DFT results

At the r²SCAN+rVV10 level, a free-standing (110) slab of polar orthorhombic (Pca21) Hf0.5Zr0.5O2 with 8 cation layers (polar along c, Hf and Zr ordered in alternate layers, after adsorption of 4 H2O on each face of the 37 Å² cell) (remark: not checked against measurements) shows a fraction of the bulk polar displacement present at the slab centre, along the bulk polar direction of 95 %, a modulus of the in-plane polar displacement uIP (cations relative to anions, slab centre) of 0.274 Å and an out-of-plane polar displacement of cations relative to anions at the film centre (magnitude) of 0.000 Å. According to r²SCAN+rVV10, a free-standing (100) slab of polar orthorhombic (Pca21) HfO2 with 5 cation layers (bulk polarization along c, pristine surfaces) (remark: not checked against measurements) has a fraction of the bulk polar displacement present at the slab centre, along the bulk polar direction of 79 %, a modulus of the in-plane polar displacement uIP (cations relative to anions, slab centre) of 0.226 Å and an out-of-plane polar displacement of cations relative to anions at the film centre (magnitude) of 0.000 Å.